{"formula": "germanium-III", "case": "neutral interstitial Cu (Cu_i), 24-atom cell", "xc": "DFT (PBE)", "calculated largest energy gap near the Fermi level [eV]": 0.212, "calculated energy gap between occupied and unoccupied states [eV]": 0.000}